Calculated properties

## hafnium germanate (HfGeO₄) (I4₁/a, no. 88)
r2SCAN+rVV10 results
modulus of rigidity: 107 GPa
Young's modulus E: 279 GPa

## chalcopyrite CuBSe₂ (I4̄2d, no. 122)
DFT-HSE06 results
calculated energy band gap: 2.4 eV

## Si: silicon with 1 H added and 2 Si removed, in charge state −1, structure 51ef01
PBEsol results
relative energy (starting structure = 0): -1.20 eV

## Ba₂ZnF₆ (Cmce, no. 64)
DFT-r2SCAN results
density: 5.56 g/cm3
ΔE vs. competing phases: -1 meV per atom
E_coh: 4.87 eV per atom

## KIr₃Ga₂ (P6/mmm, no. 191)
DFT-r2SCAN results
magnetic moment: 0.1 μ_B/atom

## CaRu₂P₂ (I4/mmm, no. 139)
DFT-r2SCAN results
density: 6.25 g/cm3
ΔE vs. competing phases: -160 meV per atom
E_coh: 5.32 eV per atom
D(E_F): 0.25 per eV per atom

## InAlO₃ (P6₃/mmc, no. 194)
r2SCAN+rVV10 results
density: 5.84 g/cm3
E_coh: 5.60 eV per atom

## wurtzite Ge₀.₅Si₀.₅
DFT-r2SCAN results
magnetic moment: 0.0 μ_B/atom